Calculated properties

Task: estimate the PBE0-D3(BJ) on r2SCAN+rVV10 geometries result for the reaction Si-C + HCl → Si-Cl + H-C of one molecule with one Si-C bond in hydrogenated amorphous silicon carbonitride (SiCN:H) with 39% H (modelled as Si36N22C28H54) (at one 1.85 Å bond picked as typical, with the attacked Si bonded to 1 H, 1 N and 2 C, and the leaving C to 1 H and 3 Si at angles of 106°, 110° and 116° to the bond) (remark: the glass is a bond-switching model; the highest of 2 saddles).
Answer: computed zone-centre energy gap of the cell at the reaction's saddle point 5.45 eV

Q: What does PBE0-D3(BJ) on r2SCAN+rVV10 geometries give for the reaction Si-CH3 + H2O → Si-OH + CH4 of one molecule with one Si-CH3 bond in organosilicate glass (SiCOH) in porous form (methyl:Si = 2:3, cell formula Si$_{27}$C$_{18}$O$_{45}$H$_{54}$) (one representative site, d(Si–C) = 1.84 Å, attacked Si bound to 3 O + 1 C, leaving C to 3 H + 1 Si, ∠Si–C–X = 111°, 111°, 111°) (remark: the glass is a bond-switching model)?
A: The computed band gap at Γ of the host cell before the molecule is added is 7.82 eV, the computed Γ-point band gap of the supercell in the pre-reaction complex is 7.57 eV, the computed zone-centre energy gap of the cell at the reaction's saddle point is 7.25 eV and the computed supercell band gap at Γ in the product state is 7.88 eV.

Task: estimate the r2SCAN+rVV10 result for the reaction Si-CH3 + HCl → Si-Cl + CH4 of one molecule with one Si-CH3 bond in non-crystalline SiC hydrogenated to 42 at.% H (cell formula Si$_{40}$C$_{44}$H$_{60}$) (at one 1.89 Å bond picked for a low product, with the attacked Si bonded to 4 C, and the leaving C to 3 H and 1 Si at angles of 104°, 109° and 122° to the bond) (remark: the glass is a bond-switching model).
Answer: computed band gap at Γ of the host cell before the molecule is added 2.92 eV, computed Γ-point band gap of the supercell in the pre-reaction complex 2.94 eV and computed supercell band gap at Γ in the product state 2.93 eV